DFT results

Substitutional lead on the hafnium site (Pb_{Hf}) in triclinic ordered Hf0.5Zr0.5O2 (P-1) (an ordered alloy) was studied in DD-RSH-CAM (remark: this charge state isn't settled), where its distance from the Pb atom to its nearest neighbour, O (charge +2) equals 2.07 Å, its displacement of the Pb atom from the lattice site (charge +2) equals 0.15 Å, its distance from the Pb atom to its nearest neighbour, O (charge 0) equals 2.09 Å, its displacement of the Pb atom from the lattice site (charge 0) equals 0.04 Å, its distance from the Pb atom to its nearest neighbour, O (charge -2) equals 2.24 Å and its displacement of the Pb atom from the lattice site (charge -2) equals 0.13 Å.